Calculated properties

| Crystal | Space group | Case | Method | Remark | Result |
|---|---|---|---|---|---|
| aqueous oxidation of the Si-P bond of SiH2(OH)-PH2 (a cluster model of phosphorus-doped silicon) by H2O2 with HCl | - | multi-step oxidation pathway, 3 extra explicit waters, 1 mol L⁻¹ pre-associated etchant | ωB97M-V/SMD//B3LYP-D4 | this method missed its lab check | gas-phase electronic contribution to the activation free energy at 25 °C 56.4 kJ/mol; solvation part of ΔG_act (continuum model, T = 25 °C) -9.3 kJ/mol; ZPE correction to the activation free energy at 25 °C 1.5 kJ/mol; thermal contribution to the activation enthalpy (excluding zero-point energy) at 25 °C 0.2 kJ/mol; entropy correction (-TΔS) to the Gibbs activation energy at 25 °C 49.9 kJ/mol |
| alpha-quartz O2Si | - | Li–Zr complex (Li_i–Zr_Si), charge 0, spin 1/2, about C2 symmetry, nucleus: Zr with 4 O at 1.95 to 2.08 Å, part of the defect and with the most spin | PBEsol on HSE06 geometries | not checked against measurements | e²qQ/h (⁹¹Zr) -53.7 MHz |
| Si(100)-(2×1):H,OH in which every dimer carries one OH and one H and every OH sits on the same side of the row | - | etch step (*Si)2(*SiH)Si(OH) + HF(g) + HF(g) → (*Si)2SiF(OH) + *SiH2 + HF(g) (HF breaking the Si-Si dimer bond, with a second HF as the proton's relay), 1.18 nm² slab cell | RPBE//r2SCAN+rVV10 | not checked against measurements; the surface is metastable, as it has a lower form | joint adsorption energy of both molecules prior to reaction, with negative values for bound states -0.76 eV; energy change of reaction, separated reactants to products after desorption -0.78 eV; reaction energy from the separated reactants to the separated products, at the best site found -0.83 eV; energy of reaction from the isolated reactants to the adsorbed products, without desorption -1.04 eV; product desorption energy 0.26 eV |
| fluorinated (001) surface of monoclinic HfO2 with a bridging F coverage of 7.6 nm⁻² | - | surface Hf atom (bonded to 4 O and 2 F, and to N of the adsorbate; 0.9 Å below the adsorbate-free surface's top heavy atom; one of 2 alike) beside intact adsorbed HfCp(NMe2)3, surface concentration Γ = 0.95 nm⁻² | PBEsol ΔSCF on r2SCAN+rVV10 geometries | its lab check passed, but had no case like this; one of several forms of this termination; the surface is metastable, as it has a lower form; less sure for a transition metal in a compound | E_B(Hf 4f7/2) − E_B(substrate Hf 4f7/2) -0.03 eV |
| amorphous In-Ga-Zn oxide (In:Ga:Zn = 1:3:2) | - | O atom (bonded to 2 Ga and 1 Zn at 1.82 to 1.98 Å), defect-free, quenched sample 8 | LAK on r2SCAN geometries | such values missed their lab check; a learned potential made the glass | C_Q(¹⁷O) 4.94 MHz |
| bare InP(110) | - | etch step SF4(g) → 2 F (each on 1 In) + SF2 (on 1 P) (SF4 breaking its S-F bond), 1.47 nm² cell | transition-state theory on r2SCAN+rVV10 | not checked against measurements; the saddle may be that of another motion | log10 of the rate constant of crossing the barrier in s⁻¹ from the start of the path, 25 °C 10.8; log10 of the rate constant of crossing the barrier in s⁻¹ from the start of the path, 250 °C 11.4; log10 of the rate constant of crossing the barrier in s⁻¹ from the start of the path, 600 °C 11.8 |
| H diffusion along the coincidence interface between Ir (111) and the (0001) face of β-Si3N4 | - | coincidence-site match of 25:3 surface cells, θ = 30°, Si3N4 strain 3.2%, 3.2% | GGA-PBEsol | the same calculation in r2SCAN missed its lab check; an idealized interface; some host atoms leave their sites in the lowest form | segregation energy, E_seg, with respect to the most stable bulk site in Ir (negative for attraction) -1.84 eV |
| the reaction AlClF* → AlF* + Cl* on Al-terminated D023-ZrAl3(110) | - | - | harmonic transition-state theory on RPBE//rev-vdW-DF2 | - | log10(k_f/s⁻¹) at 200 °C 9.1; log10(k_f/s⁻¹) at 300 °C 9.8; log10(k_f/s⁻¹) at 400 °C 10.3; common logarithm of the rate constant of the back reaction in s⁻¹ per site, at 300 °C and unit coverages 10.9 |
| cubic Cu | Fm-3m | Ta_Cu–S_Cu defect pair, pair at r = 5.06 Å, sites 5.05 Å apart in the undistorted lattice, 1 matrix atom neighbouring both, periodic cell of 108 sites | r²SCAN | - | relaxation volume change ΔV_rel on pairing 0.0 Å3; maximum host-atom displacement 0.07 Å; Bader charge on Ta 1.17 e; shortest Ta-Cu interatomic distance 2.58 Å; Ta off-site displacement 0.01 Å; Bader charge on S -0.76 e |
| H-terminated 4H-SiC(0001) (one H per surface Si atom) | - | etch step (*C)SiF3 + HF(g) + H2O(g) → *CH + H2O(g) + SiF4(g) (HF breaking the last Si-C back bond, with H2O as the proton's relay; once the site has reacted with 2 HF), A_cell = 0.98 nm² | r2SCAN+rVV10 | this method missed its lab check on barriers; a barrierless path may exist; a higher saddle may lie on the way; a lower path may exist; may include the relief of strain in an etched pit; on the hexagonally stacked one of this polytype's two terraces; the saddle covers only a later part of the step; the saddle covers only part of the step | backward barrier from the surface-bound products 4.29 eV |
| aqueous cleavage of the Sn-O bond of Sn(CH3)(OH)2-OSn(OH)2CH3 (a cluster model of a tin-oxo resist) by HF2⁻ with NH4⁺ | - | 1 M pre-complexed etchant, +3 explicit H2O, new metal-ligand bond forms first | ωB97M-V/C-PCM//B3LYP-D4 | this method missed its lab check; the change with temperature is unreliable; the metal has fewer neighbors than in many solids, so may react far more easily than its film; the metal may hold too few waters; ωB97M-V's barriers on metals are below measured ones; forms with a further bridge, which can be much lower, were left out | log₁₀(k_TST/s⁻¹) per bond (80 °C, [preassociated etchant] = 1 M) 7.7 |
| orthorhombic HfSi2 | Cmcm | C49, cell axes c < a < b, [001] tensile loading with transverse stresses relaxed to zero | r²SCAN | past the first instability in r2SCAN | interatomic distance for the most elongated Si–Si neighbor pair under 26.2% tensile strain 2.727 Å |